First-principles data

Task: estimate the DFT-PBEsol result for rutile tin(IV) oxide (101) (5.3 Å thick film).
Answer: electron affinity 6.40 eV
When SnO2 (P42/mnm) is measured, the electron affinity is 4.8 eV.

Task: estimate the vdW-DF-cx result for YPdZn4 in F-43m.
Answer: average DOS within approximately ±0.4 eV of the Fermi level 0.551 states/eV per atom

Q: What does DFT-PBEsol give for MgSc4PtCu2 intermetallic in R-3m?
A: The lowest optical-branch frequency at the BZ center (negative for an imaginary mode) is 50.32 cm-1.

Q: What does DFT-PBEsol give for the (010) surface of HfNbNiSi2 (hafnium niobium nickel silicide) in C2/m (5.7 Å thick film)?
A: The surface energy σ is 2.65 J m-2.

Q: What does DFT (r2SCAN) give for Be3Zn3SiGe5As12 in C2?
A: The ρ is 4.983 g/cm³, the mean distance to the closest neighbouring atom is 2.348 Å, the unit-cell edge length a is 7.816 Å, the b-axis lattice constant is 11.00 Å, the c-axis length is 12.37 Å and the lattice angle β of the conventional cell is 108.4 deg.

Q: What does hybrid DFT (HSE06) give for the (010) surface of Ag2AlF5 (silver aluminum fluoride) in Immm (14.0 Å thick film)?
A: The theoretical Eg is 3.25 eV.

Q: What does MS0 give for a neutral Ta monovacancy in ordered Ta0.5Nb0.5Ru3 in I4/mmm (calculated in a cell of 32 atoms)?
A: The average DOS within approximately ±0.4 eV of the Fermi level is 1.110 states/eV per atom.

Q: What does vdW-DF3-opt1 give for the (11-20) surface of PdAuNiSn2 intermetallic in P3m1 (8.7 Å thick film) (remark: doubtful: it includes the strain energy of another functional's geometry)?
A: The surface energy σ is 1.01 J m-2.

Task: estimate the DFT (LDA) result for Hf4GePN2 in P-6m2.
Answer: average DOS within approximately ±0.4 eV of the Fermi level 0.339 states/eV per atom

Task: estimate the DFT (r2SCAN) result for the (101) surface of CuInSn intermetallic in P42/mmc (10.9 Å thick film).
Answer: E_vac − EF 4.28 eV

Q: What does DFT (r2SCAN) give for a neutral C-on-Ge antisite defect in Cr3GeC in Cmcm (calculated in a cell of 30 atoms) (remark: doubtful)?
A: The average outward relaxation of the first-neighbor shell around the defect is -0.221 Å and the max. displacement of host atoms is 0.425 Å.

Q: What does DFT (r2SCAN) give for Ca3C3Cl2 in Cmcm?
A: The unit-cell edge length a is 3.835 Å, the b-axis lattice constant is 13.40 Å and the c-axis length is 11.51 Å.

Task: estimate the DFT-PBEsol result for LaZnAsN in R3m.
Answer: average volume per atom 20.1 Å³/atom

Q: What does DFT (r2SCAN) give for V2FeS4 in Pm?
A: The theoretical Eg is 0.00 eV.

Task: estimate the hybrid DFT (HSE06) result for Pt4Ni5 intermetallic in I4/mmm (remark: doubtful: the cells may be in different spin or electronic states, so their differences needn't come from the stated change).
Answer: net magnetic moment μ 0.71 μB/atom

Q: What does DFT (r2SCAN) give for P on the Se site (5-fold site) in BaSe3 (barium triselenide) in Cmcm (sublattice concentration 1/24)?
A: The ΔE_sub is 1.64 eV.

Task: estimate the HISS result for the (010) surface of SrAu2SiSe4 in I222 (7.7 Å film).
Answer: ionisation energy 6.40 eV

Q: What does DFT-PBEsol give for P on the N site (site 3 of 6) in Sc4In3AlN8 (scandium indium aluminum nitride) in Pmm2 (sublattice concentration 1/16)?
A: The ΔE_sub is 3.07 eV.

Task: estimate the MS-B86bl result for a neutral Ni-on-As antisite defect in Ca6NiAs2 (calcium nickel arsenide) in P-62m (calculated in a cell of 27 atoms).
Answer: average DOS within approximately ±0.4 eV of the Fermi level 0.501 states/eV per atom

Task: estimate the HISS result for a neutral Mg-on-Pt antisite defect in MgPtPdAg intermetallic in Pmmm (calculated in a cell of 32 atoms).
Answer: average DOS within approximately ±0.4 eV of the Fermi level 0.216 states/eV per atom

Q: What does BEEF-vdW give for a neutral Ni monovacancy (next to 8 Fe and 4 Ni) in Mn2Fe5Ni3 intermetallic in P2/m (40-atom simulation cell, with respect to the elemental phases) (remark: doubtful: it includes the strain energy of another functional's geometry)?
A: The defect formation enthalpy ΔHf is 1.98 eV.

Task: estimate the DFT (r2SCAN) result for Si substituting for Ge in SrLaAuGe in F-43m (1 in 8).
Answer: average DOS within approximately ±0.4 eV of the Fermi level 0.271 states/eV per atom

Task: estimate the MS2 result for Sn on the Sb site in Sr2SbBr in R-3m (sublattice concentration 1/7).
Answer: total spin moment per cell 1 μB and maximum spin magnetic moment on a single atom 0.284 μB

Q: What does WC give for In on the Cd site in MgCdHg2Te4 (magnesium cadmium mercury telluride) in P-42m (sublattice concentration 1/4) (remark: doubtful: it includes the strain energy of another functional's geometry)?
A: The ΔE_sub is 0.82 eV.